Simulation summary

Calculations on CoInAgCu<sub>2</sub> (Cmcm, #63) with MACE-MPA-0 (machine-learned potential) yield a formation energy per atom of 0.1 eV atom⁻¹. With PET-OMat-S+D3(BJ) (machine-learned potential), we obtain for HfTiSnS6 (R3) a formation energy per atom of -1.2 eV atom⁻¹. Calculations on CsCaSbCl6 (P312) with GGA-PBEsol yield a formation energy per atom of -1.7 eV atom⁻¹. With GGA-PBEsol, we obtain for Ba4Ca3MgGe4 (Pm) a formation energy per atom of -0.6 eV atom⁻¹.